Q: What does DFT (r2SCAN) give for an In atom (with a share of the trapped electrons; neighbours O at 2.13, 2.16 and 2.18 Å; nearest metal In at 2.80 Å; 3.43 Å from the defect) at interstitial H (charge -1; as a hydroxyl; nearest metals Zn at 2.2 Å, Ga at 2.4 Å, Ga at 2.6 Å, In at 2.7 Å and Ga at 3.1 Å) in glassy InGaZnO4 (remark: not checked against measurements; a learned potential made the glass; the structure isn't a minimum in HSE06; metals trap two of the electrons, and in HSE06 such forms are almost never as stable as charge +1; includes a lasting rearrangement of the glass; without the cell's charged background, about 0.2 eV higher per unit of positive charge; with the core hole its sign may differ)?
A: The initial-state chemical shift of the In 1s binding energy from its mean in the defect-free film is 0.60 eV and the In 1s binding energy shift without final-state effects, relative to the same atom in the absence of the defect is 0.34 eV.

Task: estimate the DFT (r2SCAN) result for an In atom (bonded to 5 O; 2.97 Å from the defect) at interstitial H (charge +1; as a hydroxyl; nearest metals In at 2.6 Å, In at 2.7 Å, Ga at 2.9 Å, In at 3.0 Å and Ga at 3.1 Å) in amorphous mixed oxide of indium, gallium and zinc in the atomic proportions 3:1:2 (remark: not checked against measurements; a learned potential made the glass; without the cell's charged background, about 0.2 eV higher per unit of positive charge; with the core hole its sign may differ).
Answer: initial-state chemical shift of the In 1s binding energy from its mean in the defect-free film 0.26 eV and In 1s binding energy shift without final-state effects, relative to the same atom in the absence of the defect 0.15 eV